Simulation summary

Compound & Symmetry & Method & Result \\
\hline
PtMnSrO$_6$ & P312 & r2SCAN & nearest neighbours (Mn–O) 1.87 Å; nearest neighbours (Pt–O) 1.95 Å; nearest neighbours (Sr–O) 2.52 Å \\
Y3Ag3Ga8 & Immm & r2SCAN & nearest neighbours (Ga–Ga) 2.49 Å; nearest neighbours (Ag–Ga) 2.63 Å; nearest neighbours (Y–Ga) 3.07 Å \\